{"formula": "substitutional aluminum impurity at the Si₀.₅Ge₀.₅/amorphous Ti₀.₃₃(Si,Ge)0.67 junction (sample 4, atomic plane 3, germanium site 4, adjacent to 1 titanium, 1 germanium and 3 silicon atoms)", "xc": "a tunnelling model on HSE06 + spin-orbit coupling", "common logarithm of the specific contact resistance ρc in Ω·cm²": -9.17}
{"formula": "B_Si defect coordinated to 1 Co and 3 Si at site 1 in plane 1 of Si/a-Co₀.₅₀Si₀.₅₀ junction sample 2", "xc": "PET-MAD (a learned potential, unrelaxed)", "ΔE_seg (bulk reference) [eV]": 0.301}
{"formula": "O* on strained Os(0001) (ε = -3%)", "xc": "the mean of r2SCAN and BEEF-vdW", "adsorption energy E_ads of O at 1/4 monolayer [eV]": -2.33, "adsorption energy E_ads of the O added between 1/4 and 1/2 ML [eV]": -1.95, "E_ads(O) from 1/2 to 1 ML [eV]": -1.10, "adsorption-induced work-function shift ΔΦ at θ = 1/4 ML [eV]": 0.07, "perpendicular O–substrate stretch at θ = 1/4 ML [1/cm]": 542, "surface–subsurface layer swap energy with adsorbed O [eV per atom]": 0.00}
{"formula": "Pd jump along the 116° Si(IV)-O-Si(IV) linkage at site 6 in amorphous SiO₂ model D", "xc": "PET-MAD (a learned potential, repeats: 2x2x1)", "form. energy w.r.t. the atom in c-Si [eV]": 1.69, "hopping barrier [eV]": 0.575}
{"formula": "substitutional In on Si site 1 of plane 2, with 4 Si nearest neighbors, in sample 4 of an amorphous Ti₀.₃₃Si₀.₆₇ contact to Si", "xc": "PET-MAD (a learned potential, unrelaxed)", "ΔE_seg (bulk reference) [eV]": 0.218}
{"formula": "oxygen on a monolayer of Pd on Ir(111) at -2% strain", "xc": "BEEF-vdW (Quantum ESPRESSO, free layers: 2, k points: 12, layers: 4)", "adsorption energy E_ads of O at 1/4 monolayer [eV]": -0.767, "adsorption energy E_ads of the O added between 1/4 and 1/2 ML [eV]": 0.0342, "E_ads(O) from 1/2 to 1 ML [eV]": 1.29, "adsorption-induced work-function shift ΔΦ at θ = 1/4 ML [eV]": 0.89, "perpendicular O–substrate stretch at θ = 1/4 ML [1/cm]": 462}
{"formula": "Si hopping along C(for Si²⁺)-NH(for O)-Si⁴⁺ at a Si(001)/SiO2 interface, model A (across 19: Si-O-Si 144°)", "xc": "PET-MAD (a learned potential)", "form. energy w.r.t. the atom in c-Si [eV]": 1.88, "hop reaction energy (EFS − EIS) [eV]": 1.67}
{"formula": "Ru Σ7(0001) twist GB with a vacancy at its most crowded site", "xc": "r2SCAN (our DFT code, on a learned potential's structure, lead ang: 27)", "specific resistance [fΩ m²]": 0.6184}
{"formula": "(10-12) grain boundary in ruthenium with oxygen occupying interstice 1 and replacing the host atom at the spacious site", "xc": "LDA (CP2K, on a learned potential's structure, mesh ang: 30, transmission mesh ang: 130)", "specific resistance [fΩ m²]": 0.6907}
{"formula": "a Σ5 twist (100) grain boundary in Mo, second form, with its tight atom taken out", "xc": "LDA (SIESTA, on a learned potential's structure, single-ζ)", "specific resistance [fΩ m²]": 0.8946}
{"formula": "germanium diffusion via O-Si⁴⁺-O around site 126 (Si-O-Si bond angles of 162° and 131°) in +1.0%-strained amorphous SiO₂ in the presence of an O vacancy", "xc": "PET-MAD (a learned potential)", "form. energy w.r.t. the atom in c-Si [eV]": 3.34, "hop reaction energy (EFS − EIS) [eV]": -1.31}
{"formula": "Si hopping along O-Ge(for Si⁴⁺)-O at a Si(110)/SiO2 interface, model A (around 8: Si-O-Si 129° and 153°) at -0.1% strain", "xc": "HSE06 (VASP, on a learned potential's structure)", "form. energy w.r.t. the atom in c-Si [eV]": 2.31, "hop reaction energy (EFS − EIS) [eV]": 0.08}
{"formula": "Si(111)/SiO₂ interface (model A, ε = -1.0%) with Si hopping via O-Si⁴⁺-O around site 28 (θ(Si-O-Si) = 148°, 127°)", "xc": "PET-MAD (a learned potential)", "form. energy w.r.t. the atom in c-Si [eV]": 2.99, "hopping barrier [eV]": 2.12}
{"formula": "Pb hopping along O-Si⁴⁺-O at a Si(001)/SiO2 interface, model A (around 8: Si-O-Si 134° and 125°) at +4.0% strain", "xc": "r2SCAN (VASP, on a learned potential's structure, mesh: 2, spin orbit: False)", "form. energy w.r.t. the atom in c-Si [eV]": 2.55, "hop reaction energy (EFS − EIS) [eV]": -0.680}
{"formula": "Na hopping along O-Si⁴⁺-O in amorphous SiO2, model D (around 18: Si-O-Si 116° and 148°)", "xc": "r2SCAN (VASP, relaxed)", "hop reaction energy (EFS − EIS) [eV]": 0.421, "hopping barrier [eV]": 3.64}
{"formula": "O* on strained Sc(0001) (ε = +1.4%)", "xc": "HSE06 (our DFT code)", "adsorption energy E_ads of O at 1/4 monolayer [eV]": -6.84, "adsorption energy E_ads of the O added between 1/4 and 1/2 ML [eV]": -6.74, "E_ads(O) from 1/2 to 1 ML [eV]": -6.61, "adsorption-induced work-function shift ΔΦ at θ = 1/4 ML [eV]": -0.23}